[binary-encounter-Bethe (BEB) theory on Hartree-Fock orbitals with an ωB97M-V threshold] gaseous HfH, name: hafnium monohydride (remark: not checked against measurements; its ionization threshold is unsure): Maxwellian EII rate coefficient at kT_e = 2 eV = 1.9e-15 m³/s, Maxwellian EII rate coefficient at kT_e = 3 eV = 8.2e-15 m³/s
[binary-encounter-Bethe (BEB) theory on G0W0 levels//ωB97X-D3(BJ)] gaseous MoMe(CO)2, name: dicarbonyl(methyl)molybdenum (remark: not checked against measurements): Maxwellian EII rate coefficient at kT_e = 2 eV = 1.1e-15 m³/s, Maxwellian EII rate coefficient at kT_e = 3 eV = 6.1e-15 m³/s, Maxwellian EII rate coefficient at kT_e = 5 eV = 3e-14 m³/s, Maxwellian EII rate coefficient at kT_e = 10 eV = 1.3e-13 m³/s
[binary-encounter-Bethe (BEB) theory on G0W0 levels//ωB97X-D3(BJ)] gaseous GaOI, name: iodooxogallium (remark: not checked against measurements): Maxwellian EII rate coefficient at kT_e = 2 eV = 3.1e-16 m³/s, Maxwellian EII rate coefficient at kT_e = 3 eV = 2.5e-15 m³/s, Maxwellian EII rate coefficient at kT_e = 5 eV = 1.6e-14 m³/s, Maxwellian EII rate coefficient at kT_e = 10 eV = 7.4e-14 m³/s
[binary-encounter-Bethe (BEB) theory on G0W0 levels//ωB97X-D3(BJ)] gaseous TiClBr3, name: tribromochlorotitanium (remark: not checked against measurements): Maxwellian EII rate coefficient at kT_e = 2 eV = 4.7e-16 m³/s, Maxwellian EII rate coefficient at kT_e = 3 eV = 4.3e-15 m³/s, Maxwellian EII rate coefficient at kT_e = 5 eV = 2.9e-14 m³/s, Maxwellian EII rate coefficient at kT_e = 10 eV = 1.5e-13 m³/s